Simulation summary

crystal; symmetry; case; method; remark; result
Ca3AlO; Pm-3m; -; r²SCAN+SOC; -; DOS within ~0.4 eV of EF 0.504 states/eV per atom
orthorhombic TaMoTe4; Pmn21; nanosheet, 1-layer-thick film; DFT-LDA; -; DOS within ~0.2 eV of EF 0.348 states/eV per atom
trigonal RbCoBiCl6; P312; (11-20) face, 13.4 Å thick; HISS; -; total magnetic moment per atom 0.33 Bohr magnetons per atom
hexagonal BiSF; P63mc; neutral S self-interstitial, 24-atom supercell; HSE; doubtful: the cells may differ in a second way, such as a distortion that only some of them made, so their differences needn't come from the stated change; "calculated widest gap in the density of states around EF 2.054 eV; calculated occupied-unoccupied gap 2.054 eV"
monoclinic Mn2Ni4Zn3; C2/m; (001) face, 7.4 Å thick; r²SCAN; -; calculated VBM–CBM gap 0.00 eV
triclinic Bi4Sb2Se4S2Te3; P-1; -; PET-OMat-S+D3(BJ) (machine-learned potential); -; cell volume per atom 28.8 Å³/atom
monoclinic HfZr2S3Se3; Cm; -; HSE06+D3; -; "cell length a 19.24 angstrom; unit-cell edge length b 3.704 angstrom; lattice parameter c 6.180 angstrom; ρ 5.234 g/cm^3; avg. NN distance rNN 2.584 angstrom; ∠(a, c) of the conventional cell 90.01 °"
cubic PdNi4S8; F-43m; (001) face, 4.7 Å thick; r²SCAN; -; conduction band minimum below the vacuum level 5.40 eV
Rb2FeI4; P21; neutral I vacancy (site 3 of 4), 28-atom cell; GGA-PBEsol; -; "total spin moment per cell 15 Bohr magnetons; largest on-site spin moment 3.204 Bohr magnetons"
orthorhombic NbCo6Al5; Cmmm; -; SevenNet-l3i5 (machine-learned potential); -; lowest ω_opt(Γ) (< 0 if imaginary) 118.3 cm-1
ScI3; -; Sc-site Lu in a sheet, site fraction 1/8; HSE; -; conduction band minimum below the vacuum level 3.60 eV
V3Mo5N8; P2/m; neutral Mo vacancy (site 1 of 4), 32-atom cell, from the pure elements; rMS-RPBEl; doubtful: it includes the strain energy of another functional's geometry; defect formation enthalpy ΔHf 2.66 eV
tetragonal InAl4PSb4; I-4; -; HSE; -; calculated VBM–CBM gap 1.78 eV
orthorhombic MgV2O5; Cmcm; -; GGA-PBEsol; -; "calculated widest gap in the density of states around EF 1.787 eV; calculated occupied-unoccupied gap 0.578 eV"
ilmenite CdSnO3; R-3; In substituting for Sn, 1 in 8; r²SCAN; -; "cell length a 5.493 angstrom; lattice parameter c 14.97 angstrom; average distance from the dopant site to its 6 nearest neighbors 2.168 angstrom; change in cell volume per atom 0.286 %"
monoclinic Cs2NiP2S6; P21/c; neutral vacancy on the P sublattice, 44-atom supercell; HSE; -; "average nearest-neighbor outward relaxation at the defect site -0.651 angstrom; maximum displacement of a host atom from its unrelaxed position 2.159 angstrom"